Simulation summary

crystal & case & theory & remark & result \\
\hline
RhCl(PF3)2_ads + BH2_ads → Rh(PF3)2_ads + BH2Cl_ads over Rh(100) & - & harmonic transition-state theory on optB88-vdW//rev-vdW-DF2 & the same calculation in rev-vdW-DF2 missed its lab check on barriers; a bond is so stretched that an adsorbate may be little more than its pieces; only an estimate, as no saddle converged; further bonds break past the saddle & log10 of the forward rate coefficient in s⁻¹ per surface site at 200 °C, for unit coverages of the reactants 3.3; log10 of the forward rate coefficient in s⁻¹ per surface site at 300 °C, for unit coverages of the reactants 4.9; log10 of the forward rate coefficient in s⁻¹ per surface site at 400 °C, for unit coverages of the reactants 6.0 \\
the reaction H2O2* → OOH* + H* on Ir(111) precovered with 1.9 (MeCp) per nm² & 1.61 nm² cell & harmonic transition-state theory on r2SCAN+rVV10//rev-vdW-DF2 & the same calculation in rev-vdW-DF2 missed its lab check on clean surfaces' barriers & log10 of the forward rate coefficient in s⁻¹ at 200 °C 9.4; log10 of the forward rate coefficient in s⁻¹ at 300 °C 10.0; log10 of the forward rate coefficient in s⁻¹ at 400 °C 10.4 \\
reaction AlCpCl2* → AlCl2* + (Cp)* on Al-terminated Ni2Al3(10-11) & - & harmonic transition-state theory on rev-vdW-DF2 & this method missed its lab check on barriers & log10 of the forward rate coefficient in s⁻¹ at 200 °C 8.5; log10 of the forward rate coefficient in s⁻¹ at 300 °C 8.9; log10 of the forward rate coefficient in s⁻¹ at 400 °C 9.2; log₁₀(k_−1/s⁻¹), reverse step, per site with θ = 1 for each reacting adsorbate, T = 300 °C 7.3; log10 of the reaction probability per gas-surface collision at 300 °C 0.0 \\
reaction Ni(EtCp)2* + H* → Ni(EtCp)* + EtCpH* on Ni/Si-terminated NiSi(111) precovered with 2.6 H per nm² & 1.54 nm² cell, EtCpH: 1-ethylcyclopentadiene & harmonic transition-state theory on rev-vdW-DF2 & this method missed its lab check on clean surfaces' barriers; the layer rearranges into a higher form than its reference, and a lower one may exist; the barrier may be too low, as DFT didn't follow the whole path; DFT didn't follow the whole path; the saddle is mainly another motion than the bond's breaking; may be too fast, as any rise to the separated fragments isn't counted & log10 of the forward rate coefficient in s⁻¹ per surface site at 200 °C, for unit coverages of the reactants 0.6; log10 of the forward rate coefficient in s⁻¹ per surface site at 300 °C, for unit coverages of the reactants 2.8; log10 of the forward rate coefficient in s⁻¹ per surface site at 400 °C, for unit coverages of the reactants 4.4 \\
*SiHBr3 → *SiHBr2 + *Br on Mo5Si3(110) (Si-terminated) & - & harmonic transition-state theory on r2SCAN+rVV10//rev-vdW-DF2 & the same calculation in rev-vdW-DF2 missed its lab check on barriers & log10 of the forward rate coefficient in s⁻¹ at 200 °C 7.8; log10 of the forward rate coefficient in s⁻¹ at 300 °C 8.7; log10 of the forward rate coefficient in s⁻¹ at 400 °C 9.2; log₁₀(k_−1/s⁻¹), reverse step, per site with θ = 1 for each reacting adsorbate, T = 300 °C -10.9; log10 of the reaction probability per gas-surface collision at 300 °C -3.5 \\
elementary step Mo((CH3)3CN)2(N(CH3)2)2(ads) → Mo((CH3)3CN)(N(CH3)2)2(ads) + (CH3)3CN(ads) on NH-precovered Mo(321) (9.0 NH nm⁻²) & surface cell area 1.67 nm² & harmonic transition-state theory on r2SCAN+rVV10//rev-vdW-DF2 & the same calculation in rev-vdW-DF2 missed its lab check on clean surfaces' barriers; the layer rearranges into a higher form than its reference, and a lower one may exist; it may split as it lands; the barrier may be far too high, as the path may not begin at the reactant's lowest pose; the search may have missed a lower arrangement of the layer; DFT didn't follow the whole path; may be too fast, as any rise to the separated fragments isn't counted & log10 of the forward rate coefficient in s⁻¹ at 200 °C -13.2; log10 of the forward rate coefficient in s⁻¹ at 300 °C -8.8; log10 of the forward rate coefficient in s⁻¹ at 400 °C -5.6 \\
the reaction AlH2(MeCp)* → AlH2* + (MeCp)* on Al-terminated D023-ZrAl3(110) & - & harmonic transition-state theory on r2SCAN+rVV10//rev-vdW-DF2 & the same calculation in rev-vdW-DF2 missed its lab check on barriers & log10 of the forward rate coefficient in s⁻¹ at 200 °C 6.3; log10 of the forward rate coefficient in s⁻¹ at 300 °C 7.5; log10 of the forward rate coefficient in s⁻¹ at 400 °C 8.4; log₁₀(k_−1/s⁻¹), reverse step, per site with θ = 1 for each reacting adsorbate, T = 300 °C 10.7; log10 of the reaction probability per gas-surface collision at 300 °C 0.0 \\
reaction Ru(dmbd)(CO)3* → Ru(CH3C(CH)C(CH2)CH3)(CO)3* + H* on Ru(10-15) precovered with 5.9 O per nm² & 1.69 nm² cell, dmbd: 2,3-dimethylbutadiene & harmonic transition-state theory on optB88-vdW//rev-vdW-DF2 & the same calculation in rev-vdW-DF2 missed its lab check on clean surfaces' barriers; the search may have missed a lower arrangement of the layer; may be too fast, as any rise to the separated fragments isn't counted & log10 of the forward rate coefficient in s⁻¹ at 200 °C 0.1; log10 of the forward rate coefficient in s⁻¹ at 300 °C 2.5; log10 of the forward rate coefficient in s⁻¹ at 400 °C 4.1; log10(sr) at 300 °C, with sr the reactive sticking coefficient without blocking by the layer 0.0 \\
Ti(CH3)Cl3(ads) → TiCl3(ads) + CH3(ads) on Si-terminated TiSi2(111) (C54 phase) precovered with 17.6×10¹⁴ H atoms/cm² & surface cell area 1.36 nm² & harmonic transition-state theory on r2SCAN+rVV10//rev-vdW-DF2 & the same calculation in rev-vdW-DF2 missed its lab check on clean surfaces' barriers; the surface itself rearranges; the layer rearranges into a higher form than its reference, and a lower one may exist; it may split as it lands; the layer has a lower arrangement that the search missed; the barrier may be far too high, as the path may not begin at the reactant's lowest pose; the search may have missed a lower arrangement of the layer; may include a further rebuilding of the surface; only an estimate, as no saddle converged; may be too fast, as any rise to the separated fragments isn't counted & log10 of the forward rate coefficient in s⁻¹ at 200 °C 4.5; log10 of the forward rate coefficient in s⁻¹ at 300 °C 6.0; log10 of the forward rate coefficient in s⁻¹ at 400 °C 7.0 \\
the reaction Al(CH3)2Cl* → Al(CH3)2* + Cl* on Al-terminated γ-TiAl(110) precovered with 7.3 Br per nm² & 1.37 nm² cell & harmonic transition-state theory on optB88-vdW//rev-vdW-DF2 & the same calculation in rev-vdW-DF2 missed its lab check on clean surfaces' barriers; the surface itself rearranges; the layer has a lower arrangement that the search missed; may include a further rebuilding of the surface; may be too fast, as any rise to the separated fragments isn't counted & log10 of the forward rate coefficient in s⁻¹ at 200 °C 6.3; log10 of the forward rate coefficient in s⁻¹ at 300 °C 7.3; log10 of the forward rate coefficient in s⁻¹ at 400 °C 8.0 \\
elementary step AlH(CH3)2* → AlH(CH3)* + CH3* over the Al termination of RuAl(100) in the presence of preadsorbed ruthenium (22.3 atoms/nm²) & surface cell area 1.07 nm² & harmonic transition-state theory on r2SCAN+rVV10//rev-vdW-DF2 & the same calculation in rev-vdW-DF2 missed its lab check on clean surfaces' barriers; a bond is so stretched that an adsorbate may be little more than its pieces; the program warned about an electronic state; an adsorbed state may be short-lived; it may split as it lands; the layer has a lower arrangement that the search missed; the layer is metastable; further bonds break past the saddle & log10 of the forward rate coefficient in s⁻¹ at 200 °C 11.7; log10 of the forward rate coefficient in s⁻¹ at 300 °C 11.9; log10 of the forward rate coefficient in s⁻¹ at 400 °C 12.1 \\
SiH2Cl2* → SiHCl2* + H* on δ-Ni2Si(100) (b < a < c), Ni-terminated, 13.4 Si nm⁻² precoverage & surface cell area 1.05 nm² & harmonic transition-state theory on r2SCAN+rVV10//rev-vdW-DF2 & the same calculation in rev-vdW-DF2 missed its lab check on clean surfaces' barriers; the surface itself rearranges & log10 of the forward rate coefficient in s⁻¹ at 200 °C 8.4; log10 of the forward rate coefficient in s⁻¹ at 300 °C 9.0; log10 of the forward rate coefficient in s⁻¹ at 400 °C 9.5; log₁₀(k_−1/s⁻¹), reverse step, per site with θ = 1 for each reacting adsorbate, T = 300 °C -6.5; log10 of the reaction probability per gas-surface collision at 300 °C -3.2 \\
the reaction CH2OH* → CHOH* + H* on Al/Cu-terminated θ-CuAl2(101) & - & harmonic transition-state theory on rev-vdW-DF2 & this method missed its lab check on barriers & log10 of the forward rate coefficient in s⁻¹ at 200 °C -0.4; log10 of the forward rate coefficient in s⁻¹ at 300 °C 1.9; log10 of the forward rate coefficient in s⁻¹ at 400 °C 3.5; log₁₀(k_−1/s⁻¹), reverse step, per site with θ = 1 for each reacting adsorbate, T = 300 °C 6.2 \\
the reaction Si2H6* + F* → SiH3SiH2* + HF* on Mo/Si-terminated tetragonal MoSi2(110) & - & harmonic transition-state theory on r2SCAN+rVV10//rev-vdW-DF2 & the same calculation in rev-vdW-DF2 missed its lab check on barriers; an adsorbate has partly split & log10 of the forward rate coefficient in s⁻¹ per surface site at 200 °C, for unit coverages of the reactants 2.2; log10 of the forward rate coefficient in s⁻¹ per surface site at 300 °C, for unit coverages of the reactants 4.1; log10 of the forward rate coefficient in s⁻¹ per surface site at 400 °C, for unit coverages of the reactants 5.4; log₁₀(k_−1/s⁻¹), reverse step, per site with θ = 1 for each reacting adsorbate, T = 300 °C 8.6 \\
Al(N(CH3)2)* decomposition to Al* and N(CH3)2* on aluminum-terminated NiAl(100) & - & harmonic transition-state theory on rev-vdW-DF2 & this method missed its lab check on barriers & log10 of the forward rate coefficient in s⁻¹ at 200 °C 5.4; log10 of the forward rate coefficient in s⁻¹ at 300 °C 6.8; log10 of the forward rate coefficient in s⁻¹ at 400 °C 7.8; log₁₀(k_−1/s⁻¹), reverse step, per site with θ = 1 for each reacting adsorbate, T = 300 °C 2.9 \\
reaction Pt(Cp)* + O* → Pt* + cyclo[CH(O)CHCHCHCH]* on Pt(111) & - & harmonic transition-state theory on optB88-vdW//rev-vdW-DF2 & the same calculation in rev-vdW-DF2 missed its lab check on barriers; the saddle is only one stage's, and another may be higher; a much lower path may exist; DFT didn't follow the whole path & log10 of the forward rate coefficient in s⁻¹ per surface site at 200 °C, for unit coverages of the reactants -2.8; log10 of the forward rate coefficient in s⁻¹ per surface site at 300 °C, for unit coverages of the reactants -0.2; log10 of the forward rate coefficient in s⁻¹ per surface site at 400 °C, for unit coverages of the reactants 1.6; log₁₀(k_−1/s⁻¹), reverse step, per site with θ = 1 for each reacting adsorbate, T = 300 °C 4.3 \\
reaction Al(CH3CH(CH2)CH3)2(Cp)* → Al(CH3CH(CH2)CH3)2* + (Cp)* on Al/Cu-terminated η2-CuAl(001) (axes b < c < a) & - & harmonic transition-state theory on optB88-vdW//rev-vdW-DF2 & the same calculation in rev-vdW-DF2 missed its lab check on barriers; an adsorbate's ring lies on the surface, and has nearly left its metal & log10 of the forward rate coefficient in s⁻¹ at 200 °C 10.6; log10 of the forward rate coefficient in s⁻¹ at 300 °C 11.3; log10 of the forward rate coefficient in s⁻¹ at 400 °C 11.7 \\
AlI3* → AlI2* + I* step on Al/Sc-terminated Al3Sc(111) carrying 2.5 preadsorbed acetylacetonate (acac) ligands per nm² & 2.03 nm² cell, acac: acetylacetonate & harmonic transition-state theory on rev-vdW-DF2 & this method missed its lab check on clean surfaces' barriers; the layer rearranges into a higher form than its reference, and a lower one may exist; an adsorbed state may be short-lived; may be too fast, as any rise to the separated fragments isn't counted & log10 of the forward rate coefficient in s⁻¹ at 200 °C 11.8; log10 of the forward rate coefficient in s⁻¹ at 300 °C 11.9; log10 of the forward rate coefficient in s⁻¹ at 400 °C 11.9 \\
the reaction SiCl2F* → SiCl2* + F* on Si/Ti-terminated Ti5Si3(0001) & - & harmonic transition-state theory on rev-vdW-DF2 & this method missed its lab check on barriers; the program warned about an electronic state; the barrier may be too low, as DFT didn't follow the whole path & log10 of the forward rate coefficient in s⁻¹ at 200 °C 5.5; log10 of the forward rate coefficient in s⁻¹ at 300 °C 6.8; log10 of the forward rate coefficient in s⁻¹ at 400 °C 7.8; log₁₀(k_−1/s⁻¹), reverse step, per site with θ = 1 for each reacting adsorbate, T = 300 °C -3.3 \\
the reaction Si2H6* → SiH3SiH2* + H* on Si-terminated CoSi2(111) precovered with 3.4 acac per nm² & 1.49 nm² cell, acac: acetylacetonate & harmonic transition-state theory on r2SCAN+rVV10//rev-vdW-DF2 & the same calculation in rev-vdW-DF2 missed its lab check on clean surfaces' barriers; the layer has a lower arrangement that the search missed; the surface itself rearranges; the layer rearranges into a higher form than its reference, and a lower one may exist & log10 of the forward rate coefficient in s⁻¹ at 200 °C 12.5; log10 of the forward rate coefficient in s⁻¹ at 300 °C 12.1; log10 of the forward rate coefficient in s⁻¹ at 400 °C 11.9; log10(sr) at 300 °C, with sr the reactive sticking coefficient without blocking by the layer -0.8 \\
reaction AlH3(N(CH3)3)* → AlH2(N(CH3)3)* + H* on Al-terminated Al3Ta(110) precovered with 5.7 I per nm² & surface cell area 1.4 nm² & harmonic transition-state theory on rev-vdW-DF2 & this method missed its lab check on clean surfaces' barriers; the layer rearranges into a higher form than its reference, and a lower one may exist; an adsorbed state may be short-lived; may be too fast, as any rise to the separated fragments isn't counted & log10 of the forward rate coefficient in s⁻¹ at 200 °C 9.8; log10 of the forward rate coefficient in s⁻¹ at 300 °C 10.4; log10 of the forward rate coefficient in s⁻¹ at 400 °C 10.8 \\
the reaction CH3CHCH2* → CH2CHCH2* + H* on Al/Co-terminated CoAl(110) precovered with 6.6 AlCl per nm² & 0.91 nm² cell & harmonic transition-state theory on optB88-vdW//rev-vdW-DF2 & the same calculation in rev-vdW-DF2 missed its lab check on clean surfaces' barriers; the layer rearranges into a higher form than its reference, and a lower one may exist & log10 of the forward rate coefficient in s⁻¹ at 200 °C -1.5; log10 of the forward rate coefficient in s⁻¹ at 300 °C 1.0; log10 of the forward rate coefficient in s⁻¹ at 400 °C 2.8; log10(sr) at 300 °C, with sr the reactive sticking coefficient without blocking by the layer -14.3 \\
splitting of surface-bound Ta(CH3)3Cl2 into adsorbed Ta(CH3)3Cl and one chlorine adatom on the silicon-terminated (10-12) face of TaSi2 precovered with 17.7 tantalum atoms per square nanometer & surface cell area 1.53 nm² & harmonic transition-state theory on optB88-vdW//rev-vdW-DF2 & the same calculation in rev-vdW-DF2 missed its lab check on clean surfaces' barriers; the surface itself rearranges; it may split as it lands; the layer has a lower arrangement that the search missed; the barrier may be far too high, as the path may not begin at the reactant's lowest pose; may be too fast, as any rise to the separated fragments isn't counted & log10 of the forward rate coefficient in s⁻¹ at 200 °C 8.7; log10 of the forward rate coefficient in s⁻¹ at 300 °C 9.4; log10 of the forward rate coefficient in s⁻¹ at 400 °C 9.9 \\